1. CaLa₅Te₈ [I4̄]: r2SCAN r2SCAN work of adhesion to Mg(0001) 0.46 J/m²
2. fcc Cu (100) on rhombohedral La₄Ti₃O₁₂ (101̄4): r²SCAN+rVV10 (remark: this method failed a lab check: work of separation) work of separation W_sep 0.861 J/m²
3. trigonal ZrTe₂ (0001)/rock-salt LiI (110) stack: r²SCAN+rVV10 with HSE06 band edges (remark: this method failed a lab check: a barrier's change between two metals on one substrate) ΦBn 3.56 eV, ΦBp 1.41 eV
4. SiO₂ (001) (P4₁2₁2) on rhombohedral B (011̄2), fit 2: r²SCAN+rVV10 with HSE06 band edges band offset VBM(SiO₂) − VBM(B) -3.56 eV, band offset CBM(SiO₂) − CBM(B) 1.95 eV
5. CaZn₂As₂ [P3̄m1]: derived from HSE06 and from an estimate of the branch point (r²SCAN) shifted branch-point energy relative to the valence band maximum 0.269 eV
6. orthorhombic CaNb₂O₄ (100) on tetragonal CuGaSe₂ (101): r²SCAN+rVV10 with HSE06 band edges band offset VBM(CaNb₂O₄) − VBM(CuGaSe₂) 0.534 eV, band offset CBM(CaNb₂O₄) − CBM(CuGaSe₂) 1.26 eV
7. cubic ScS (100) on cubic ZnS (110): r²SCAN+rVV10 (remark: this method failed a lab check: work of separation) work of separation W_sep 0.748 J/m²
8. rhombohedral NaYS₂ (0001) on trigonal La₂O₃ (0001): r²SCAN+rVV10 work of separation W_sep 0.557 J/m², shortest interatomic distance across the interface 2.49 Å, interface dipole barrier -1.47 eV